Calculated properties

trigonal S3SeSnW (P3m1), +2% biaxial strain in the (0001) plane / PBE+D3(BJ) / strain energy Es: 10.91 meV atom⁻¹ / ⟨σ∥⟩ (tension positive): 4.318 GPa
tetragonal Ge5Si3Sn2 (I-4m2), +3% biaxial strain in the (100) plane / DFT-PBEsol / strain energy Es: 16.80 meV atom⁻¹ / ⟨σ∥⟩ (tension positive): 3.479 GPa
NaCl-type AgCl, +0.8% biaxial strain in the (111) plane / DFT-r2SCAN / strain energy Es: 0.170 meV atom⁻¹ / ⟨σ∥⟩ (tension positive): 0.217 GPa
pyrochlore Hf2O7Y2, -1% biaxial strain in the (001) plane / MACE-MPA-0+D3(BJ) (machine-learned potential) / strain energy Es: 3.115 meV atom⁻¹ / ⟨σ∥⟩ (tension positive): -3.900 GPa
tetragonal Co2IrPt (I-4m2), +1% biaxial strain in the (100) plane / SevenNet-0 (machine-learned potential) / strain energy Es: 0.913 meV atom⁻¹ / ⟨σ∥⟩ (tension positive): 1.068 GPa
tetragonal GeO8SiZr2 (I-4), -2% biaxial strain in the (100) plane / PET-OMat-S+D3(BJ) (machine-learned potential) / strain energy Es: 9.346 meV atom⁻¹ / ⟨σ∥⟩ (tension positive): -7.524 GPa
spinel CdLu2S4, -1.6% biaxial strain in the (001) plane / DFT-PBE / strain energy Es: 3.227 meV atom⁻¹ / ⟨σ∥⟩ (tension positive): -1.249 GPa
C, sheet, +0.75% uniaxial strain in its plane, at right angles to a shortest lattice vector / DFT-PBEsol / strain energy Es: 1.423 meV atom⁻¹ / uniaxial stress as force per unit width (positive for tension): 2.557 N/m
orthorhombic O4SiSn (Cmmm), +1% biaxial strain in the (010) plane / MACE-MPA-0 (machine-learned potential) / strain energy Es: 4.284 meV atom⁻¹ / ⟨σ∥⟩ (tension positive): 6.545 GPa
orthorhombic Cu5NiSn2 (Pmm2), +1.2% uniaxial strain along [001] / DFT (LDA) (remark: doubtful) / strain energy Es: 0.411 meV atom⁻¹
orthorhombic BiCl2CuS (Cmcm), -2% uniaxial strain along [100] / PBE+D3(BJ) / strain energy Es: 1.221 meV atom⁻¹ / tension-positive uniaxial stress: -0.843 GPa
Sn3Ge4SeTe6 (Cm), -1% biaxial strain in the (001) plane / DFT-PBEsol / strain energy Es: 1.120 meV atom⁻¹ / ⟨σ∥⟩ (tension positive): -0.610 GPa
monoclinic S2Se2SnZr (Pm), +2.4% biaxial strain in the (100) plane / DFT (LDA) / strain energy Es: 8.620 meV atom⁻¹ / ⟨σ∥⟩ (tension positive): 2.406 GPa
monoclinic GePdPt7Si7 (Pm), +3% biaxial strain in the (001) plane, other dimensions held / PET-MAD-S 1.6 (machine-learned potential) / strain energy Es: 28.32 meV atom⁻¹ / ⟨σ∥⟩ (tension positive): 9.287 GPa
monoclinic GeN2OSi (Cm), -0.5% uniaxial strain along [100] / PET-MAD-S 1.6 (machine-learned potential) / strain energy Es: 0.191 meV atom⁻¹ / tension-positive uniaxial stress: -0.933 GPa
Co3Cu2 (Immm), +0.8% uniaxial strain along [100] / MACE-MPA-0 (machine-learned potential) / strain energy Es: 0.448 meV atom⁻¹ / tension-positive uniaxial stress: 1.552 GPa
monoclinic As2Ga5InN4 (Cm), +3% uniaxial strain along [010] / MACE-MPA-0 (machine-learned potential) / strain energy Es: 3.788 meV atom⁻¹ / tension-positive uniaxial stress: 2.586 GPa
w-BN (P63mc), -2% uniaxial strain along [11-20] / non-SCC DFTB (tight binding) / strain energy Es: 5.777 meV atom⁻¹ / tension-positive uniaxial stress: -14.96 GPa
monoclinic LuO8Ta2Y (C2), +3% uniaxial strain along [010] / MACE-MPA-0 (machine-learned potential) / strain energy Es: 6.161 meV atom⁻¹ / tension-positive uniaxial stress: 5.125 GPa
orthorhombic Br3Cl3Cs2Tl2 (Fmm2), +1.6% uniaxial strain along [010], other dimensions held / DFT-r2SCAN / strain energy Es: 0.820 meV atom⁻¹ / tension-positive uniaxial stress: 0.537 GPa
monoclinic GeO7SiY2 (Cm), -1.5% uniaxial strain along [001], other dimensions held / SevenNet-l3i5+D3(BJ) (machine-learned potential) / strain energy Es: 1.653 meV atom⁻¹ / tension-positive uniaxial stress: -2.614 GPa
AuCd-type IrMo, +2% uniaxial strain along [010], other dimensions held / SevenNet-0 (machine-learned potential) / strain energy Es: 7.425 meV atom⁻¹ / tension-positive uniaxial stress: 7.561 GPa
BiSbS3, sheet, -1.5% uniaxial strain in its plane, at right angles to a shortest lattice vector / PET-OMat-S (machine-learned potential) / strain energy Es: 1.122 meV atom⁻¹ / uniaxial stress as force per unit width (positive for tension): -0.879 N/m
CuAu-ordered AsGa2Sb (P-4m2), -1.6% biaxial strain in the (110) plane / DFT (LDA) / strain energy Es: 4.086 meV atom⁻¹ / ⟨σ∥⟩ (tension positive): -1.700 GPa
ZrPtSe4 (P2/m), +3.38% shear strain between [001] and [010] / r2SCAN+rVV10 / strain energy Es: 2.553 meV atom⁻¹ / tangential stress: 1.032 GPa
Pb3HgMgTe5 (R3m), +2.4% uniaxial strain along [0001], other dimensions held / PET-OMat-S (machine-learned potential) / strain energy Es: 3.169 meV atom⁻¹ / tension-positive uniaxial stress: 1.328 GPa
Sn3Ge3N8 (Pm), +1.5% biaxial strain in the (100) plane / SevenNet-l3i5+D3(BJ) (machine-learned potential) / strain energy Es: 2.783 meV atom⁻¹ / ⟨σ∥⟩ (tension positive): 2.098 GPa
WMoC2 (Pmm2), +3.38% shear strain between [100] and [010] / PET-OMat-S (machine-learned potential) / strain energy Es: 8.875 meV atom⁻¹ / tangential stress: 7.851 GPa
In2PAs (P-4m2), -0.5% biaxial strain in the (001) plane / GFN1-xTB (tight binding) / strain energy Es: 0.262 meV atom⁻¹ / ⟨σ∥⟩ (tension positive): -0.312 GPa
orthorhombic NbS8TaW2 (Pmm2), +3% biaxial strain in the (010) plane / PBE+D3(BJ) / strain energy Es: 25.77 meV atom⁻¹ / ⟨σ∥⟩ (tension positive): 7.405 GPa
orthorhombic AsMg3P (Cmme), -2.4% uniaxial strain along [001] / DFT-PBEsol / strain energy Es: 3.550 meV atom⁻¹ / tension-positive uniaxial stress: -2.099 GPa
tetragonal LaO8V2Y (I-4m2), +2.25% shear strain between [110] and [001] / DFT-PBEsol / strain energy Es: 0.862 meV atom⁻¹ / tangential stress: 0.881 GPa